DFT results

IrPtSi (Pnma), (010) slab by r²SCAN -> workfunction 5.15 eV
PrFe$_4$P$_{12}$ (Im$\bar{3}$), (310) slab, spin polarisation off by r²SCAN -> workfunction 4.16 eV
Ni$_3$Ag$_4$Ge (P$\bar{3}$), (0001) slab, spin polarisation off by r2SCAN+rVV10 -> workfunction 4.57 eV
RbLiIr$_4$B$_4$ (P4/mmm), (001) slab by PBE -> workfunction 1.54 eV
Fe3GeTe2 (P63/mmc), (0001) surface by r2SCAN+rVV10 -> workfunction 4.63 eV
breithauptite (NiSb) (P6$_3$/mmc), (20$\bar{2}$1) slab, spin polarisation off by r2SCAN+rVV10 -> workfunction 4.71 eV
AcIr (Cmcm), (010) slab by r2SCAN+rVV10 -> workfunction 2.49 eV
SmPtP (P$\bar{6}$m2), (0001) slab by r²SCAN -> workfunction 2.14 eV
NaNb$_2$Se$_4$ (P$\bar{3}$m1), (0001) slab by r²SCAN -> workfunction 5.56 eV
CsIr$_2$Si$_2$ (I4/mmm), (001) slab by PBE -> workfunction 1.25 eV
NiAs-type NbS (P63/mmc), (10-10) surface by PBE -> workfunction 4.18 eV
CaLaNi$_4$ (P6$_3$mc), (10$\bar{1}$0) slab, spin polarisation off by r²SCAN -> workfunction 2.71 eV